Simulation summary

1. LiBr, film with its surfaces parallel to the (11-20) planes, around 8 Å in thickness: PBEsol+D3(BJ) ionization energy 7.21 eV
2. Sr2Sc2O5 (C2/m), (010) slab, film 8.2 angstroms in thickness: DFT (r2SCAN) ionization energy 4.44 eV
3. Na2TlPS4 (I-42m), (100) slab, film 3.5 angstroms in thickness: HISS+SOC ionization energy 6.53 eV
4. TaNbO5 (P21/m), (010) surface, 7.7 Å film: HSE06@PBE ionization energy 7.69 eV